HSE06 on r2SCAN geometries run on InGaZnO4 (amorphous, low density, 4.75 g/cm³), nearest metal to an H on metal at interstitial H (charge -1) (remark: such values missed their lab check; a learned potential made the glass; some sites aren't minima in HSE06; some sites include a lasting rearrangement of the glass; most sites probably have a lower form) finished: mean absolute ⁷¹Ga quadrupolar coupling constant C_Q over 15 sites where that atom is Ga = 26.4 MHz, magnitude of the weakest ⁷¹Ga NMR quadrupolar coupling C_Q among 15 such Ga sites = 14.2 MHz, largest magnitude of the ⁷¹Ga quadrupole coupling constant C_Q over 15 sites where the metal is Ga = 38.2 MHz, std. dev. (1σ) of abs(C_Q) for ⁷¹Ga over 15 sites where the atom is Ga = 8.3 MHz, size of the quadrupole coupling C_Q of ⁷¹Ga (mean over the 11 sites where it's bonded to 3 O and 1 H) = 27.0 MHz, size of the quadrupole coupling C_Q of ⁷¹Ga (mean over the 4 sites where it's bonded to 4 O and 1 H) = 24.8 MHz